Simulation summary

surface reaction Al(N(CH<sub>3</sub>)<sub>2</sub>)2Cl(ads) → Al(N(CH<sub>3</sub>)<sub>2</sub>)2(ads) + Cl(ads) on RuAl(100) with Al termination | rev-vdW-DF2 | length of the breaking Al-Cl bond in the transition state: 3.69 Å | magnitude of the imaginary frequency at the transition state in the rigid-slab approximation: 57 cm-1 | net charge on the adsorbate at the saddle point (Bader partitioning): -0.68 e | zero-point energy correction to the forward activation energy: -0.04 eV
two-atom system of uncharged Ne and Sc in free space, lowest state found, referenced to the free atoms | scalar-relativistic PBE0 (remark: not checked against measurements) | pair interaction energy at an interatomic distance of 2.6 Å: 0.202 eV | pair interaction energy at an interatomic distance of 2.8 Å: 0.134 eV | pair interaction energy at an interatomic distance of 3 Å: 0.084 eV | pair interaction energy at an interatomic distance of 3.25 Å: 0.043 eV
clean Ge(001)-2×1, strained by −1.5% in its plane, reaction AsH3(g) → AsH2* + H* (dissociative adsorption) at the two atoms of one dimer (bare Ge and bare Ge), 2.48 nm² cell | HSE06-D3(BJ)//r²SCAN+rVV10 (remark: not checked against measurements) | adsorption energy prior to reaction, negative for binding: -0.99 eV | energy of reaction, from isolated reactants to product: -1.83 eV
wurtzite-structure AlN containing 33.3 at.% magnesium and 16.7 at.% tantalum relative to total cations, zero stress, one Al<sub>24</sub>Mg<sub>16</sub>Ta<sub>8</sub>N<sub>48</sub> SQS supercell, best unconstrained minimum-energy path found for switching 48 f.u. | r²SCAN+rVV10 (remark: not checked against measurements; the saddle is unconfirmed) | transition-state energy for polarization switching, relative to the initial polar state: 9.0 meV per formula unit